crystal, case, theory, remark, result
gas-phase reaction PbEt2 → PbEt + Et, -, a collision-limit estimate on ωB97M-V//PBE0-D3(BJ), not checked against measurements, log10 of an upper bound on the high-pressure rate constant in s⁻¹ (200 °C) 1.7; log10 of an upper bound on the high-pressure rate constant in s⁻¹ (300 °C) 4.8; log10 of an upper bound on the high-pressure rate constant in s⁻¹ (400 °C) 7.1
the gas-phase reaction Si(SiCl3)(NMe2)3 → Si(NMe2)3 + SiCl3, -, a collision-limit estimate on ωB97M-V//PBE0-D3(BJ), not checked against measurements, log10 of an upper bound on the high-pressure rate constant in s⁻¹ (200 °C) -19.6; log10 of an upper bound on the high-pressure rate constant in s⁻¹ (300 °C) -12.6; log10 of an upper bound on the high-pressure rate constant in s⁻¹ (400 °C) -7.7
gas-phase reaction AuCl(CO) → AuCl + CO, -, a collision-limit estimate on ωB97M-V//PBE0-D3(BJ), not checked against measurements, log10 of an upper bound on the high-pressure rate constant in s⁻¹ (200 °C) -4.2; log10 of an upper bound on the high-pressure rate constant in s⁻¹ (300 °C) -0.3; log10 of an upper bound on the high-pressure rate constant in s⁻¹ (400 °C) 2.4
gas-phase reaction SnH3(SH) → SnH3 + SH, -, a collision-limit estimate on PBE0-D3(BJ), not checked against measurements, log10 of an upper bound on the high-pressure rate constant in s⁻¹ (200 °C) -16.5; log10 of an upper bound on the high-pressure rate constant in s⁻¹ (300 °C) -10.7; log10 of an upper bound on the high-pressure rate constant in s⁻¹ (400 °C) -6.7
gas-phase reaction TaCl4(hmds) → TaCl4 + hmds, hmds: bis(trimethylsilyl)amido, a collision-limit estimate on PBE0-D3(BJ), not checked against measurements, log10 of an upper bound on the high-pressure rate constant in s⁻¹ (200 °C) -18.2; log10 of an upper bound on the high-pressure rate constant in s⁻¹ (300 °C) -11.2; log10 of an upper bound on the high-pressure rate constant in s⁻¹ (400 °C) -6.3
the gas-phase reaction GaH3(CO) → GaH3 + CO, -, a collision-limit estimate on ωB97M(2)//PBE0-D3(BJ), not checked against measurements; at the collision or kT/h limit, log10 of an upper bound on the high-pressure rate constant in s⁻¹ (300 °C) 13.1; log10 of an upper bound on the high-pressure rate constant in s⁻¹ (400 °C) 13.1
gas-phase reaction ScCl2(NHMe) → ScCl2 + NHMe, -, a collision-limit estimate on PBE0-D3(BJ), not checked against measurements, log10 of an upper bound on the high-pressure rate constant in s⁻¹ (200 °C) -23.7; log10 of an upper bound on the high-pressure rate constant in s⁻¹ (300 °C) -16.3; log10 of an upper bound on the high-pressure rate constant in s⁻¹ (400 °C) -11.1
the gas-phase reaction SiH3(NCO) → SiH3 + NCO, -, a collision-limit estimate on CCSD(T)//PBE0-D3(BJ), not checked against measurements, log10 of an upper bound on the high-pressure rate constant in s⁻¹ (200 °C) -35.2; log10 of an upper bound on the high-pressure rate constant in s⁻¹ (300 °C) -25.9; log10 of an upper bound on the high-pressure rate constant in s⁻¹ (400 °C) -19.4
gas-phase reaction GaEt3(OMe2) → GaEt3 + Me2O, -, a collision-limit estimate on PBE0-D3(BJ), not checked against measurements; at the collision or kT/h limit, log10 of an upper bound on the high-pressure rate constant in s⁻¹ (300 °C) 13.1
the gas-phase reaction SiMe2(OMe)2 → SiMe(OMe)2 + Me, -, a collision-limit estimate on ωB97M(2)//PBE0-D3(BJ), not checked against measurements, log10 of an upper bound on the high-pressure rate constant in s⁻¹ (200 °C) -26.0; log10 of an upper bound on the high-pressure rate constant in s⁻¹ (300 °C) -18.2; log10 of an upper bound on the high-pressure rate constant in s⁻¹ (400 °C) -12.8
gas-phase reaction ZnCl(NMe2) → Zn(NMe2) + Cl, -, a collision-limit estimate on r2SCAN-D4//PBE0-D3(BJ), not checked against measurements, log10 of an upper bound on the high-pressure rate constant in s⁻¹ (200 °C) -31.3; log10 of an upper bound on the high-pressure rate constant in s⁻¹ (300 °C) -22.9; log10 of an upper bound on the high-pressure rate constant in s⁻¹ (400 °C) -16.9
gas-phase reaction AlMe2Et → AlMeEt + Me, -, a collision-limit estimate on CCSD(T)//PBE0-D3(BJ), not checked against measurements, log10 of an upper bound on the high-pressure rate constant in s⁻¹ (200 °C) -20.6; log10 of an upper bound on the high-pressure rate constant in s⁻¹ (300 °C) -14.0; log10 of an upper bound on the high-pressure rate constant in s⁻¹ (400 °C) -9.3